At the r2SCAN+rVV10 level, antipolar o-ZrO2 (Pbca) with Ti substituted at 12.5% of the cation sites (lattice-matched to the polar phase's (111) plane under +2% biaxial strain, own minimum-energy orientation, cation disorder from a single Zr28Ti4O64 SQS) shows an effective coordination number around Ti of 6.2, an average bond length of Ti of 2.049 Å, an effective coordination number around Zr of 6.8, an average bond length of Zr of 2.159 Å, an effective coordination number around O of 3.4 and an average bond length of O of 2.140 Å.
At the r2SCAN+rVV10 level, rock salt-type Al0.67Sc0.33N:Ca,Ti (2.08% Ca, 2.08% Ti, relative to all cations) (stress-free, Al30Sc16TiCaN48 SQS supercell, one configuration) shows an effective coordination number around Ti of 5.9, an average bond length of Ti of 2.072 Å, an effective coordination number around N of 5.8 and an average bond length of N of 2.103 Å.